First-principles data

Q: What does r2SCAN give for Ni₄₅IrTe₃₂ (Pm)?
A: The calculated band-gap energy is 0.00 eV.

Task: estimate the an optimally tuned hybrid with spin-orbit coupling result for Na₂LiBiO₄ (P4₂/mnm).
Answer: calculated band-gap energy 3.02 eV

Q: What does HSE06 give for La₂Te₃O₁₂ (P2₁/c)?
A: The calculated band-gap energy is 3.38 eV.

Task: estimate the r2SCAN result for warwickite-type MgInBO₄.
Answer: calculated band-gap energy 3.99 eV

Q: What does HSE06 give for AlTaO₄ (P-42₁m)?
A: The calculated band-gap energy is 4.37 eV.

Task: estimate the DD-RSH-CAM with spin-orbit coupling result for ordered In₀.₂₅Al₀.₇₅N (Pmn2₁).
Answer: calculated band-gap energy 4.56 eV

Task: estimate the HSE06 result for (As4S5)(S8)3 (P1).
Answer: calculated band-gap energy 3.34 eV

Task: estimate the r²SCAN+U result for Co₅PtAu₆O₁₂ (P-31m).
Answer: calculated band-gap energy 0.00 eV